{"formula": "α-germanium monoselenide", "case": "nitrogen at an interstitial site (N_i), with the pure elements as reservoirs", "xc": "rev-vdW-DF2 with HSE06 band edges", "remark": "a lower state may be missing; not checked against measurements", "E_form (EF at midgap) [eV]": 1.87, "stable charge state q at midgap EF [e]": -1}
{"formula": "amorphous oxide with a metal composition of In:Ga:Zn = 2:1:1", "case": "Ga atom (bonded to 4 O at 1.80 to 1.91 Å) (the lower in coupling of 2 such), defect-free, quenched sample 1", "xc": "LAK on r2SCAN geometries", "remark": "such values missed their lab check; a learned potential made the glass", "⁷¹Ga quadrupolar coupling constant C_Q [MHz]": 16.3}
{"formula": "O vacancy in amorphous Ga–Zn–O with a cation ratio Ga:Zn of 5:1", "case": "174-atom sample no. 3, Fermi level at the conduction band minimum, against ½O2", "xc": "DD-PBE0", "remark": "a learned potential made the glass; not checked against measurements", "formation energy at the most stable site in charge state 0 [eV]": 2.68}
{"formula": "the gas-phase dissociation AsH2(SMe)⁺ → AsH2 + SMe⁺", "xc": "ωB97M-V//ωB97X-D3(BJ)", "remark": "not checked against measurements", "energy of dissociation at 0 K [eV]": 3.01}
{"formula": "vacancy-compensated Sr-doped Hf0.5Zr0.5O2 (monoclinic, P21/c) with 3.12% Sr on cation sites and 1.56% vacancies on O sites", "case": "stress-free, one quasi-random Zr16Hf15SrO63 cell", "xc": "r2SCAN+rVV10", "mass per unit volume [g/cm3]": 7.779, "effective frequency of the polar phonons [cm⁻¹]": 341}
{"formula": "amorphous form of InGaZnO4", "case": "O atom (bonded to 2 In, 1 Ga and 1 Zn; 3.81 Å from the defect) at interstitial H (charge +1; as a hydroxyl; nearest metals Zn at 2.2 Å, Zn at 2.4 Å, In at 2.5 Å, Ga at 2.7 Å and Ga at 2.8 Å)", "xc": "LAK on r2SCAN geometries", "remark": "such values missed their lab check; a learned potential made the glass", "¹⁷O C_Q [MHz]": 2.22}
{"formula": "free-standing porous h-BN monolayer (one six-atom ring missing, 6 edge atoms capped with one H each) interacting with a single O2 molecule", "case": "at the transition state for passing through", "xc": "r2SCAN+rVV10", "remark": "the molecule can also react with the sheet", "mean outward in-plane relaxation of the nearest atoms around the opening, away from the guest [Å]": 0.12, "largest shift in position of a sheet atom [Å]": 1.35, "deformation energy E_def of the sheet [eV]": 0.56, "net spin magnetic moment μs [Bohr magnetons]": 2}
{"formula": "aqueous cleavage of the Zn-O bond of Zn(OH)(H2O)2-OIn(OH)2(H2O) (a cluster model of an oxide of In, Ga, Zn or Sn, such as IGZO or ITO) by oxalic acid", "case": "3 further explicit waters, etchant at 1 mol/L, a path on which the metal first binds the new group", "xc": "LC-ωPBE-D3(BJ)/SMD//B3LYP-D4", "remark": "this method missed its lab check; includes the metal's uptake of water; the metal may hold too few waters; forms with a further bridge, which can be much lower, were left out", "Gibbs free energy of association of the separated reactants into the reactant complex at 25 °C [kJ/mol]": -52.6, "ΔG‡(TS1) vs. separated reactants (Zn–O formation, 25 °C) [kJ/mol]": -49.5, "free energy of intermediate 1 (bond not yet cleaved, new ligand other than water bound to the metal) at 25 °C with respect to the separated reactants [kJ/mol]": -68.0, "Gibbs free energy of the second intermediate (bond intact, new non-water ligand on the metal) relative to the separated reactants at 25 °C [kJ/mol]": -94.1, "Gibbs energy ΔG of the post-reactive complex relative to the reactants at infinite separation (25 °C) [kJ/mol]": -67.9}
{"formula": "gas-phase dissociative ionization e⁻ + Rh(OMe) → Rh + OCH3⁺ (rearranged) + 2 e⁻", "xc": "B2GP-PLYP-D3(BJ)//ωB97X-D3(BJ)", "remark": "not checked against measurements; a ground state's spin is unsure; an atom's spin-orbit lowering may be too small", "Eth (thermochemical, 0 K) [eV]": 9.66}
{"formula": "amorphous gallium-zinc oxide (1:2 Ga:Zn)", "case": "Zn atom (neighbours O at 1.93, 1.99 and 2.01 Å; nearest metal Zn at 2.69 Å; 2.11 Å from the defect) at an O vacancy holding one H (charge 0; as H on metal; the missing O was bonded to 1 Ga and 2 Zn; nearest metals Ga at 1.8 Å, Zn at 1.9 Å, Zn at 2.1 Å, Zn at 3.0 Å and Ga at 3.4 Å)", "xc": "LAK on r2SCAN geometries", "remark": "not checked against measurements; a learned potential made the glass; the isotropic part lacks core polarization; this form is never the stable one in HSE06", "Fermi contact term a_iso for ⁶⁷Zn [MHz]": 94.0, "smallest-magnitude principal value of the ⁶⁷Zn hyperfine tensor [MHz]": 82.0, "⁶⁷Zn hyperfine principal value (intermediate in magnitude) [MHz]": 87.0, "principal ⁶⁷Zn hyperfine coupling constant of largest magnitude [MHz]": 114}
{"formula": "a free-standing (110) film of 16 cation layers cut from polar orthorhombic (Pca21) ZrO2", "case": "polar axis c, bare", "xc": "r2SCAN+rVV10", "remark": "not checked against measurements", "ECoN in cation layer 7 from the surface (mean of both sides)": 6.8, "ECoN in cation layer 8 from the surface (mean of both sides)": 6.8}
{"formula": "free pair of neutral carbon and platinum atoms", "case": "lowest electronic state found, the interaction energy over the bare nuclei's repulsion", "xc": "scalar-relativistic r2SCAN", "remark": "not checked against measurements; lacks spin-orbit coupling, which matters here", "screening function φ(1.4 Å)": -0.000787, "screening function φ(1.5 Å)": -0.00128}